First-principles data

Mg2YAg (110) surface (F-43m), 12.4-Å-thick slab by HSEsol+SOC → theoretical E_g 0.00 eV
ZrPd12Bi3 (P4/mmm), neutral vacant bismuth site (site 2 of 2), relative to the pure elements, supercell of 32 atoms by GGA-PBEsol → defect formation enthalpy ΔH_f 1.75 eV
FeB-type TiSi (Pnma) by BEEF-vdW → electronic density of states near the Fermi level (within about 0.4 eV) 0.423 states/eV per atom
NbMoN (P4/nmm), neutral vacant molybdenum site, relative to the pure elements, supercell of 24 atoms by mBEEF (remark: doubtful: it includes the strain energy of another functional's geometry) → defect formation enthalpy ΔH_f 3.53 eV
Co3Al4 (11-20) surface (R3m), 5.4-Å-thick slab by r²SCAN → theoretical E_g 0.00 eV
CuIn4MnSe8 (R3m), neutral indium self-interstitial, 28 atoms/cell by HSE12s → total magnetic moment per cell 9.595 μB, maximum site-projected spin moment 4.558 μB
VW5N6 (P-6m2), oxygen substituting for nitrogen (site 1 of 3), on 1 of 24 sublattice sites by r²SCAN → electronic density of states near the Fermi level (within about 0.4 eV) 0.452 states/eV per atom
HfCoNi4 (F-43m), neutral Hf vacancy, 24-atom cell, from the pure elements by mBEEF (remark: doubtful: it includes the strain energy of another functional's geometry) → defect formation enthalpy ΔH_f 5.93 eV
Mg2IrInO6 (R3) by GGA-PBEsol (remark: not the ground state) → maximum site-projected spin moment 0.925 μB
SnPt3Se8 (P-3m1), neutral platinum on the selenium site (site 1 of 4), 36 atoms/cell by r²SCAN+D3(BJ) → mean radial displacement of the defect's first coordination shell (positive outward) -0.089 Å, largest displacement of a host atom 0.238 Å
MoP2 (Cmc21) by OFR2 → electronic density of states near the Fermi level (within about 0.4 eV) 0.179 states/eV per atom
Cs3RbK2Sb2 (P3m1), (11-20) surface, 12.3 Å film by HSE (remark: doubtful: it includes the strain energy of another functional's geometry) → surface energy σ 0.21 J/m2
TiTa4NbGe3 (R3) by r²SCAN → electronic density of states near the Fermi level (within about 0.4 eV) 0.474 states/eV per atom, maximum zone-centre vibrational frequency of the computational cell 279.6 cm-1
TiCu2 (10-10) surface (P6/mmm), 10.9-Å-thick slab by HSE (remark: doubtful: it includes the strain energy of another functional's geometry) → surface energy σ 2.03 J/m2
PdCuGaO4 (Imma), neutral vacant palladium site, relative to the pure elements, supercell of 28 atoms by HSE (remark: doubtful: it includes the strain energy of another functional's geometry) → defect formation enthalpy ΔH_f 0.25 eV
ordered Sn0.4Si0.6 (Cm), neutral vacant silicon site (site 2 of 6), 30-atom supercell, Si-rich conditions by GGA-PBEsol (remark: doubtful: a label or description may not fit the structure that was computed) → defect formation enthalpy ΔH_f 1.20 eV
In4Bi (010) surface (C2/m), 9.4-Å-thick slab by HSE → vacuum work function 3.92 eV
ordered Sn0.6Ge0.1Si0.3 (P1), neutral silicon on the tin site (site 4 of 6), 30 atoms/cell by OFR2 → electronic density of states near the Fermi level (within about 0.4 eV) 0.128 states/eV per atom
Y5PdTe4 (I4/m), (110) surface, 13.4 Å film by HSE → electronic density of states near the Fermi level (within about 0.2 eV) 0.563 states/eV per atom
In3B2PAs4 (100) surface (Imm2), 7.6-Å-thick slab by r²SCAN → electronic density of states near the Fermi level (within about 0.2 eV) 0.100 states/eV per atom
Ta6VRu (I4/mmm), iron substituting for ruthenium, on 1 of 4 sublattice sites by HSE → electronic density of states near the Fermi level (within about 0.4 eV) 0.782 states/eV per atom
ordered Sn0.5Si1.5S3 (R3) by LDA (remark: doubtful: it includes the strain energy of another functional's geometry) → mixing enthalpy with respect to R-3 Si2S3 and R-3 Sn2S3 -73.30 meV per atom
Rh2NiGe (110) surface (Fm-3m), 8.3-Å-thick slab by HSE (remark: doubtful: it includes the strain energy of another functional's geometry) → surface energy σ 1.04 J/m2
Zr6GeSb2 (P-62m), (10-10) surface, 19.5 Å film by HSE → electronic density of states near the Fermi level (within about 0.2 eV) 0.459 states/eV per atom
HgGeS (11-20) surface (P3m1), 5.3-Å-thick slab by GGA-PBEsol → surface energy σ 0.35 J/m2
Pd6InSb (P-6m2) by BLYP → electronic density of states near the Fermi level (within about 0.4 eV) 0.432 states/eV per atom
CoRhAs2 (P21/m) by PET-OMat-S (machine-learned potential) → cell volume per atom 14.7 Å^3/atom
ordered Hf1.5Zr0.5NiGeSi (Cm) by GGA-PBEsol → electronic density of states near the Fermi level (within about 0.4 eV) 0.498 states/eV per atom, mixing enthalpy with respect to C2/m Hf2NiGeSi and C2/m Zr2NiGeSi 4.173 meV per atom
ordered W0.75Mo0.25N (Pmn21), neutral vacant nitrogen site (next to 1 Mo and 5 W), relative to the pure elements, supercell of 32 atoms by HSE (remark: doubtful: it includes the strain energy of another functional's geometry) → defect formation enthalpy ΔH_f -0.69 eV
ordered Au4Cu3In0.5Ga0.5 (Cmmm) by r²SCAN → mass per unit volume 14.46 g/cm3, nearest-neighbor distance averaged over all atoms 2.698 Å, lattice parameter a 6.979 Å, cell length b 12.23 Å, cell length c 5.767 Å
Y3Se2 (10-11) surface (R-3c), 11.3-Å-thick slab by rMS-RPBEl (remark: doubtful: it includes the strain energy of another functional's geometry) → surface energy σ 0.72 J/m2
Rh2CuAgAl8 (P-1), neutral oxygen interstitial, relative to the pure elements, supercell of 24 atoms by r²SCAN → defect formation enthalpy ΔH_f -3.03 eV